Computed values

At the r2SCAN+rVV10 with HSE06 band edges level, LaOI on WSi2N4 shows a conduction-band edge of LaOI above that of WSi2N4 of 0.474 eV.
According to r2SCAN+rVV10 with HSE06 band edges, Ga2AsP(112) [zincblende (110)] on top of BiGaO3(001) has a valence-band edge of Ga2AsP above that of BiGaO3 of 2.10 eV and a conduction-band edge of Ga2AsP above that of BiGaO3 of 0.916 eV.
According to r2SCAN+rVV10, R32 Ni3S2(01-12) on I4/mmm Li2CN2(101) (remark: this method failed a lab check: work of separation) has an ideal work of separation (W_sep) of 0.603 J m⁻².
At the r2SCAN+rVV10 with HSE06 band edges level, the SrSn(001)/Ga3PO7(11-20) interface (remark: this method failed a lab check: a barrier's change between two metals on one substrate) shows an electron injection barrier of 1.08 eV and a hole injection barrier of 4.38 eV.
At the r2SCAN+rVV10 level, AgGaS2(101)/CuGaSe2(101) shows an ideal work of separation (W_sep) of 1.31 J m⁻², a shortest distance across the interface of 2.27 Å and a potential step due to the interface dipole of 0.254 eV.
At the r2SCAN+rVV10 level, PtGe2(110)/LaCuOS(001) shows a shortest distance across the interface of 2.32 Å and a potential step due to the interface dipole of 0.0270 eV.
According to r2SCAN+rVV10, R-3m Bi4Se3(0001) on I4/mmm Hf3Te2(001) has an ideal work of separation (W_sep) of 0.361 J m⁻², a shortest distance across the interface of 3.74 Å and a contact potential of 0.424 eV.
According to r2SCAN+rVV10, I4/mmm In(101) on P-31c Ti6O(0001) has an ideal work of separation (W_sep) of 2.66 J m⁻², a shortest distance across the interface of 2.90 Å and a contact potential of -0.651 eV.
At the r2SCAN+rVV10 level, ZrW2(110)/Cr3Si(110) shows an ideal work of separation (W_sep) of 5.55 J m⁻², a shortest distance across the interface of 2.22 Å and a contact potential of -0.496 eV.
According to r2SCAN+rVV10, Pnnm In4Se3(100) on I4/mmm Sm2O2Te(102) has an ideal work of separation (W_sep) of 1.10 J m⁻², a shortest distance across the interface of 2.27 Å and a potential step due to the interface dipole of 2.16 eV.
At the r²SCAN level, Y2N [No. 166] shows a theoretical density of 5.02 g/cm^3, a signed distance to the hull of all other phases (positive above) of 78 meV/atom, an atomisation energy per atom of 5.57 eV per atom and an electronic density of states at the Fermi level N(EF) of 0.34 per eV per atom.
According to r2SCAN+rVV10, a LaOCl/ZrSeS heterobilayer has an interlayer binding energy of 11.3 meV Å⁻², an interlayer distance d of 3.27 Å and an interface dipole barrier of -0.0727 eV.